According to r2SCAN meta-GGA, the (112̄0) surface plane of Cs₄Tl₂O (space group R3̄m) has a surface energy γ of 0.14 J/m2.
According to r2SCAN meta-GGA, TlFe₂Cl₆ (space group P3̄1m) has a heat of formation of -1.15 eV/atom.